Computed values

Na₂InH₅ (#123) by PET-OMAD-S (machine-learned potential) (remark: without LO-TO splitting) -> highest phonon wavenumber at q = 0 (without LO–TO splitting) 1650 cm⁻¹
LaZn₃O₄ (#223) by hybrid DFT (HSE06) (remark: without LO-TO splitting) -> highest phonon wavenumber at q = 0 (without LO–TO splitting) 489 cm⁻¹
CuAs₂O₆ (#2) by SevenNet-l3i5 (machine-learned potential) (remark: without LO-TO splitting) -> highest phonon wavenumber at q = 0 (without LO–TO splitting) 797 cm⁻¹
C5H10N2NiO8 (P-1), at 4 GPa by rVV10 (remark: doubtful: the cell isn't fully relaxed; without LO-TO splitting) -> highest phonon wavenumber at q = 0 (without LO–TO splitting) 3455 cm⁻¹
Ti₄Mo₃ (#8) by DFT-PBEsol (remark: without LO-TO splitting) -> highest phonon wavenumber at q = 0 (without LO–TO splitting) 264 cm⁻¹
C2N4O4S3 (C2/c), at 4.5 GPa by rVV10 (remark: without LO-TO splitting) -> highest phonon wavenumber at q = 0 (without LO–TO splitting) 1470 cm⁻¹
KBiSTe (#160) by DFT (r2SCAN) (remark: without LO-TO splitting) -> highest phonon wavenumber at q = 0 (without LO–TO splitting) 207 cm⁻¹
ScSbSe₃, freestanding sheet by PET-OMAD-S (machine-learned potential) (remark: without LO-TO splitting) -> highest phonon wavenumber at q = 0 (without LO–TO splitting) 272 cm⁻¹
YMn₂C₂ (#139) by MACE-MPA-0 (machine-learned potential) (remark: without LO-TO splitting) -> highest phonon wavenumber at q = 0 (without LO–TO splitting) 470 cm⁻¹
Sc₆NiZn₅ (#71) by PET-OMat-S (machine-learned potential) (remark: without LO-TO splitting) -> highest phonon wavenumber at q = 0 (without LO–TO splitting) 234 cm⁻¹
RbF₅ (#141) by PET-MAD-S 1.6 (machine-learned potential) (remark: doubtful: it relaxed to a cell whose proportions differ from the given one's by over 8%; without LO-TO splitting) -> highest phonon wavenumber at q = 0 (without LO–TO splitting) 636 cm⁻¹
PdCoIn₄ (#123) by hybrid DFT (HSE06) (remark: without LO-TO splitting) -> highest phonon wavenumber at q = 0 (without LO–TO splitting) 192 cm⁻¹
MnCoZn2 (I4/mmm) by DFT-PBEsol (remark: without LO-TO splitting) -> highest phonon wavenumber at q = 0 (without LO–TO splitting) 275 cm⁻¹
Mg₃Zn₃S₄Te₂ (#156) by PET-OMat-S (machine-learned potential) (remark: without LO-TO splitting) -> highest phonon wavenumber at q = 0 (without LO–TO splitting) 380 cm⁻¹
Sr2In6Cd (P-3m1) by DFT-PBEsol (remark: without LO-TO splitting) -> highest phonon wavenumber at q = 0 (without LO–TO splitting) 150 cm⁻¹
Cd₃Zn₄S₅Se₂ (#160) by MACE-MPA-0 (machine-learned potential) (remark: without LO-TO splitting) -> highest phonon wavenumber at q = 0 (without LO–TO splitting) 307 cm⁻¹
CsKHgPb (#40) by PET-OMat-S (machine-learned potential) (remark: without LO-TO splitting) -> highest phonon wavenumber at q = 0 (without LO–TO splitting) 122 cm⁻¹
MgAg2Sn (P4/mmm) by PET-OMAD-S (machine-learned potential) (remark: without LO-TO splitting) -> highest phonon wavenumber at q = 0 (without LO–TO splitting) 226 cm⁻¹
Ti2SiCrC4 (P3m1) by MACE-MPA-0 (machine-learned potential) (remark: without LO-TO splitting) -> highest phonon wavenumber at q = 0 (without LO–TO splitting) 615 cm⁻¹
Au₂Cu₃NiSn₂ (#38) by MACE-MPA-0 (machine-learned potential) (remark: without LO-TO splitting) -> highest phonon wavenumber at q = 0 (without LO–TO splitting) 177 cm⁻¹
Ag₃SO₃F₃ (#146) by SevenNet-0 (machine-learned potential) (remark: without LO-TO splitting) -> highest phonon wavenumber at q = 0 (without LO–TO splitting) 1246 cm⁻¹
cuprous aluminum tetrabromide (#82) by AM05 (remark: without LO-TO splitting) -> highest phonon wavenumber at q = 0 (without LO–TO splitting) 383 cm⁻¹
Co₂Ir₂NiAg (#38) by SevenNet-0 (machine-learned potential) (remark: without LO-TO splitting) -> highest phonon wavenumber at q = 0 (without LO–TO splitting) 231 cm⁻¹
CdB₂GeO₆ (#148) by MACE-MPA-0 (machine-learned potential) (remark: without LO-TO splitting) -> highest phonon wavenumber at q = 0 (without LO–TO splitting) 1174 cm⁻¹
GaAlSe₂ (#187) by PET-OMAD-S+D3(BJ) (machine-learned potential) (remark: without LO-TO splitting) -> highest phonon wavenumber at q = 0 (without LO–TO splitting) 456 cm⁻¹
Mo₄CrSi₃ (#140) by MACE-MPA-0 (machine-learned potential) (remark: without LO-TO splitting) -> highest phonon wavenumber at q = 0 (without LO–TO splitting) 378 cm⁻¹
Al7NP3As3 (R3m) by SevenNet-0 (machine-learned potential) (remark: without LO-TO splitting) -> highest phonon wavenumber at q = 0 (without LO–TO splitting) 642 cm⁻¹
MoW₆Al (#166) by EAM (force field) (remark: without LO-TO splitting) -> highest phonon wavenumber at q = 0 (without LO–TO splitting) 298 cm⁻¹
BaBi (#194) by MACE-MPA-0 (machine-learned potential) (remark: without LO-TO splitting) -> highest phonon wavenumber at q = 0 (without LO–TO splitting) 89 cm⁻¹
Hf₅In₂Sn (#139) by SevenNet-l3i5 (machine-learned potential) (remark: without LO-TO splitting) -> highest phonon wavenumber at q = 0 (without LO–TO splitting) 150 cm⁻¹
Cd5SeTe4 (I-4) by PET-MAD-S 1.6 (machine-learned potential) (remark: without LO-TO splitting) -> highest phonon wavenumber at q = 0 (without LO–TO splitting) 165 cm⁻¹
Cd₃Be₂Te₅ (#160) by SevenNet-l3i5 (machine-learned potential) (remark: without LO-TO splitting) -> highest phonon wavenumber at q = 0 (without LO–TO splitting) 445 cm⁻¹